[HSE06 on r2SCAN geometries] a-InGaZnO₄ obtained at a quenching rate of 3 K ps⁻¹, In atom (neighbours O at 2.09, 2.12, 2.15, 2.17 and 2.21 Å; nearest metal Ga at 3.00 Å; 2.11 Å from the defect) at an O vacancy (charge +1; the missing O was bonded to 1 In, 1 Ga and 2 Zn; nearest metals Ga at 1.6 Å, In at 2.1 Å, Zn at 2.5 Å, Zn at 2.5 Å and Zn at 3.7 Å) (remark: not checked against measurements; a learned potential made the glass; this method's Ga and In couplings were 30 to 70% too small in two measured radicals; the isotropic part lacks core polarization; this form is never the stable one in HSE06): A_iso(¹¹⁵In) = 328 MHz, principal value of A(¹¹⁵In) with the smallest magnitude = 307 MHz, ¹¹⁵In A-tensor principal value (middle by absolute value) = 308 MHz, strongest principal hyperfine coupling to the indium-115 nucleus = 371 MHz